* F-terminated Si(100)-(2×1) (one F per dimer atom), recoil ejection of Si from the surface, θ = 0° kick along the outward normal to Si, 13.61 eV, anchored by 4 Si-Si bonds, 2.71 Å below the highest atom, 1.18 nm² cell, 0 K, single trajectory: r²SCAN molecular dynamics upward displacement of the Si atom at 55.36 fs 3.56 Å, upward displacement of the Si atom at 67.39 fs 4.08 Å, upward displacement of the Si atom at 78.66 fs 4.51 Å, upward displacement of the Si atom at 93.81 fs 5.03 Å, upward displacement of the Si atom at 110.54 fs 5.56 Å
* rutile SnO2 [P42/mnm], Cr on Sn's site, charge +2, spin 1, about C2v symmetry, nucleus: Cr with 6 O at 1.67 to 2.26 Å, part of the defect and with the most spin: r²SCAN on HSE06 geometries (remark: transition-metal guests' couplings missed their lab check; the orbital term is left out, and may be large; in a test radical the isotropic part was over 25% off the all-electron value) ⁵³Cr dipolar hyperfine coupling A_dip (A∥ = A_iso + 2A_dip) 12.3 MHz
* zinc-blende CdTe [F-43m], F on Te's site, charge -1, C2v symmetry, local vibrational mode: the highest of 2, an asymmetric Cd-F-Cd stretch: HSE06 at r²SCAN's lattice ω_harm (64-site cell, 1 k-point) 336 cm⁻¹
* monoclinic HfO2 [P21/c], F on O's site next to Sc on Hf's site, in its lowest form at each charge: DFT-r2SCAN (remark: not checked against measurements) relaxation volume in charge state 0 0.2 Å³, formation energy sensitivity to equibiaxial tensile strain in the (001) plane for the defect with charge 0, ∂E_form/∂ε 4 meV/%, strain coefficient of the formation energy for uniaxial stress along [100], tension positive, charge state q = 0 -10 meV/%
* conversion of one adsorbed N2H4 to 2 adsorbed NH2 species on the ruthenium (0001) surface precovered by CH2CHCH2 at an areal density of 2.9 per nm², 1.02 nm² of surface per periodic cell: r²SCAN+rVV10//rev-vdW-DF2 (remark: the same calculation in rev-vdW-DF2 missed its lab check on clean surfaces' barriers; any barrier to entering the layer is left out) Ea,app (from the gas-phase reactant) -0.95 eV
* amorphous Ga2O3, Ga atom (bonded to 5 O; 3.88 Å from the defect) at an O vacancy holding one H (charge +1; as H on metal; the missing O was bonded to 3 Ga; nearest metals Ga at 1.6 Å, Ga at 2.8 Å, Ga at 3.0 Å, Ga at 3.1 Å and Ga at 3.3 Å): LAK on r²SCAN geometries (remark: such values missed their lab check; a learned potential made the glass) nuclear quadrupole coupling constant C_Q of ⁷¹Ga -7.3 MHz
* MoI4 adsorbed on Si-terminated Mo3Si(110) precovered with 14.8 H per nm², 1.35 nm² of surface per periodic cell: optB88-vdW//rev-vdW-DF2 (remark: the same calculation in rev-vdW-DF2 missed its lab check on clean surfaces; the layer rearranges into a higher form than its reference, and a lower one may exist; an adsorbed state may be short-lived) adsorption energy (negative values indicate binding) -3.06 eV
* N2 on the bare nickel (111) surface, non-dissociative adsorption, θ = 1.20 nm⁻²: vdW-DF2 closest bonding distance of adsorbate N to surface Ni 1.88 Å
* silicon vacancy near the interface between SiO2 and Si0.5Ge0.5(001) strained to the Si lattice, Si0.5Ge0.5 side of interface 1, d = 4.9 Å, NN = 2 Ge + 2 Si: TASK (remark: one site in one model; one charge is only metastable; the defect moves or rebonds away from this site; a nearby site is lower; a lower state of another sort isn't counted; the same calculation in HSE06 missed its lab check) thermodynamic charge-state transition energy (-2/-3) from the valence band top of Si0.5Ge0.5 0.94 eV
* a-SiO2 surface at a coverage of 4.1 OH/nm², band of the bend of OH bonded to Si (mixed with the Si-O stretch of OH bonded to Si; 3 modes per cell) at the reacting site after the step O-H* + O-HfBr3* → (O)2HfBr2* + HBr (earlier: HfBr4 binds at O-H and loses Br as HBr), cell covering 1.5 square nanometres: DFT-PBEsol (remark: not checked against measurements; one small patch, and a learned potential made the glass; the product may have lower forms; less sure, as it couples to atoms that were held; rough, from few k-points) in-plane infrared intensity Ix + Iy per cell 1300 km/mol
* monoclinic zirconium dioxide, Si_Zr–N_O center, charge +2, spin 1/2, on the O site with 3 Zr at a mean 2.09 Å, about C1 symmetry, nucleus: Si with 4 O at 1.71 to 1.79 Å and 1 N at 1.84 Å, part of the defect, 1.84 Å from the atom with the most spin: PBEsol on HSE06 geometries integrated spin magnetization in the atom's Voronoi volume 0.000 electrons
* single Al atom adsorbed at the B step edge (triangular microfacet) of Os(0001): transition-state theory on r²SCAN+rVV10 (remark: this method missed its lab check on barriers) hop frequency per pathway along the bottom of the step at 25 °C 1e+09 s⁻¹, hop frequency per pathway along the bottom of the step at 100 °C 5e+09 s⁻¹, hop frequency per pathway along the bottom of the step at 250 °C 3.1e+10 s⁻¹, hop frequency per pathway along the bottom of the step at 400 °C 8.5e+10 s⁻¹
* SiBr3N(CH3)2* dissociation to SiBr2N(CH3)2* + Br* over Si-terminated HfSi(210) (lattice constants b < c < a): rev-vdW-DF2 (remark: not checked against measurements; a bond is so stretched that an adsorbate may be little more than its pieces) ΔEr (each adsorbed species calculated separately) -1.76 eV
* polar o-ZrO2 co-doped on the cation sublattice with La (6.25%) and Mo (3.12%), stress-free, single Zr29La2MoO64 special quasirandom structure, collective polarization reversal through the nonpolar tetragonal intermediate: HSE06 on r²SCAN+rVV10 geometries computed band-gap energy (at the transition state) 3.57 eV
* Ga3AlP4 (gallium aluminum phosphide) [P-43m, No. 215], substitutional vanadium on the gallium site, chemically ordered alloy: r²SCAN with HSE06 band edges (remark: this method missed its lab check on levels) zero-phonon line for hole capture in charge state -1 1.80 eV, Franck–Condon shift for hole capture at charge -1 0.16 eV, average phonon energy for hole capture in charge state -1 32 meV, lower bound on the HR factor for hole capture at charge -1 4.9, classical NMP hole-capture barrier (initial charge state -1) 4.36 eV, 300 K emission peak width (FWHM) for capture of a VBM hole by the -1 charge state 0.22 eV
* Al2O3 on GaN(0001), Al atom (bonded to 1 H at 1.66 Å and 5 O at 1.80 to 2.01 Å; bonded to the added H; 3.6 Å into the amorphous Al2O3 from the interface at the N face (000-1) of GaN) at interstitial H (charge -1; 3.2 Å into the amorphous Al2O3 from the interface at the N face (000-1) of GaN) in a stack: r²SCAN ΔSCF on HSE06 geometries (remark: atoms' shifts narrowly missed their lab check; one small model of the interface; the glass has partly ordered; includes a wider rearrangement of the stack; the frozen core made Al's shifts 12% off in test molecules) ΔEB(Al 2p) referenced to the average line position inside the a-Al2O3 layer without the defect -1.12 eV